First-principles data

According to GGA-PBEsol, ordered In0.25Ga0.25Al0.5Sb [Amm2] has a lowest zone-center optical phonon frequency (negative if imaginary) of 32.56 1/cm, a Tr(κL)/3 at 300 K of 14.67 W/mK and an isotopically pure lattice thermal conductivity κ_pure at 300 K, averaged over x, y and z of 14.80 W/mK.
At the HSE06+D3(BJ) level, BSe [P-3m1] shows a calculated Eg of 2.75 eV.
At the GGA-PBEsol level, kesterite Cu2GeTe4Zn (+1% uniaxial strain along [100]) (remark: without LO-TO splitting) shows a highest-frequency Γ mode without LO–TO splitting of 211 1/cm.
According to mBEEF, ordered Sr0.25Ca0.75Cl2 [Pm-3m] has an orientationally averaged effective hole mass (harmonic average) of 1.240 m0.